Compound & Symmetry & System & Theory & Remark & Result \\
\hline
V2Al3 & C2/m, monoclinic & neutral antisite vanadium on the aluminum sublattice (14-fold site), 30-atom supercell & HSE06 & - & density of electronic states g(E) within roughly 0.4 eV on either side of the Fermi level 0.362 states/eV per atom \\
TiMnFe2Ir2Al2 & P-4m2, tetragonal & neutral antisite iron on the aluminum sublattice (Fe_Al) (site 2 of 2), 32-atom supercell & r²SCAN & doubtful & density of electronic states g(E) within roughly 0.4 eV on either side of the Fermi level 0.494 states/eV per atom; spin polarization near the Fermi level -29.32 %; net spin magnetisation per cell 34.73 μB; largest on-site spin moment 3.640 μB \\
Ru2NiB2 & P4/mbm, tetragonal & substitutional platinum on the nickel site (Pt_Ni), on 1 of 8 sublattice sites & HSE06 & - & density of electronic states g(E) within roughly 0.4 eV on either side of the Fermi level 0.434 states/eV per atom \\
WPd12 & Im-3, cubic & neutral antisite tungsten on the palladium sublattice (W_Pd), 26-atom supercell & PBEsol & - & density of electronic states g(E) within roughly 0.4 eV on either side of the Fermi level 0.929 states/eV per atom \\
TiSn3NbS10 & P3m1, trigonal & neutral sulfur vacancy (V_S) (site 8 of 10), 45-atom supercell & r²SCAN & - & density of electronic states g(E) within roughly 0.4 eV on either side of the Fermi level 0.293 states/eV per atom \\
Sr2IrPdO6 & P-1 & neutral Li interstitial, 30-atom cell & HSE06 & - & density of electronic states g(E) within roughly 0.4 eV on either side of the Fermi level 0.081 states/eV per atom; spin polarization near the Fermi level -99.92 %; net spin magnetisation per cell 8 μB; largest on-site spin moment 1.314 μB \\
MgTi5N6 & C2/m & - & PBEsol & - & density of electronic states g(E) within roughly 0.4 eV on either side of the Fermi level 0.318 states/eV per atom; Hill-averaged shear modulus GH 199.8 GPa; Young's modulus (Voigt–Reuss–Hill average) 482.8 GPa; Hill-averaged Poisson ratio 0.208; longitudinal sound speed in the polycrystalline material 10.25 km/s; aggregate shear-wave velocity VS 6.225 km/s \\
Mg3Ir3ZnGa2 & P-62m, hexagonal & substitutional silver on the iridium site (Ag_Ir), on 1 of 9 sublattice sites & r²SCAN & - & density of electronic states g(E) within roughly 0.4 eV on either side of the Fermi level 0.286 states/eV per atom \\
Sn2SiGe2 & Cm, monoclinic & - & r²SCAN & - & density of electronic states g(E) within roughly 0.4 eV on either side of the Fermi level 0.058 states/eV per atom \\
In3Al2N3As2 & Cm & neutral In vacancy (site 2 of 3), 30-atom cell & r²SCAN & - & density of electronic states g(E) within roughly 0.4 eV on either side of the Fermi level 0.284 states/eV per atom \\
MoAlB4 & Immm & C substituting for B, 1 in 16 & r²SCAN & - & density of electronic states g(E) within roughly 0.4 eV on either side of the Fermi level 0.267 states/eV per atom \\
Ag12Ga3Sn & P4/mmm & neutral Ag-on-Ga antisite (site 1 of 2), 32-atom cell & HSE06 & doubtful & density of electronic states g(E) within roughly 0.4 eV on either side of the Fermi level 0.287 states/eV per atom \\